Simulation summary

PBEsol+DMFT predicts that monoclinic Zn3HgV4O14 (C2) has a largest long-lived d-shell local moment in the paramagnetic state of 0.035 μB and a largest unscreened (instantaneous) d-shell local moment of 1.471 μB. optB88-vdW predicts that bismuth incorporated on the lead sublattice (next to 6 S) in rhombohedral MgPb3S2Se2 (R3m) (1 in every 12 substituted) has a theoretical largest eigenvalue gap in the neighborhood of the Fermi level of 0.366 eV and a theoretical E_gap (HOMO-LUMO) of 0.000 eV. BLYP gives tetragonal Ru2Ir3Zn (P4/mmm) a theoretical energy band gap of 0.00 eV. OFR2 predicts that a neutral magnesium-on-copper antisite in orthorhombic Mg3PdCu (Cmcm) (30-atom supercell) has a DOS near EF (about ±0.4 eV) of 0.325 states/eV per atom. sX-LDA gives tetragonal BeCu2Br4 (I-42m) a theoretical energy band gap of 4.02 eV. DFT-PBEsol predicts that the (100) facet of tetragonal UFe4Sn2 (P4_2/mnm) (t_film = 7.1 Å) has a net magnetization of 0.73 Bohr magnetons per atom. DFT-r2SCAN gives monoclinic Ta4Nb4Cr12CoNi3 (C2/m) (remark: doubtful: the cells may be in different spin or electronic states, so their differences needn't come from the stated change) a formation energy per atom of 0.07 eV/atom. DFT-r2SCAN predicts that trigonal Zr2CuZn6 (P-3m1) has a unit cell dimension a of 5.424 Å, a cell length c of 5.526 Å, a calculated density of 7.528 g/cm^3, an avg. NN distance rNN of 2.546 Å and a min. internuclear distance of 2.442 Å. DFT-PBEsol gives tetragonal Cs2RuCl4Br2 (I4/mmm) an average volume per atom of 30.1 Å³/atom. DFT-r2SCAN gives tetragonal ScAg2Zn (P4mm) an average volume per atom of 17.7 Å³/atom. DFT-HSE06 gives AlB3N4 (R3m) a unit cell dimension a of 2.690 Å, a cell length c of 26.52 Å, a calculated density of 3.462 g/cm^3, an avg. NN distance rNN of 1.572 Å and a min. internuclear distance of 1.522 Å. DFT-HSE06 gives the (100) surface of NbRu3 (I4/mmm) (3.8 Å film) a theoretical energy band gap of 0.00 eV. As measured, bulk NbRu3 (phase not stated) has a band gap of 0 eV (a metal, no gap).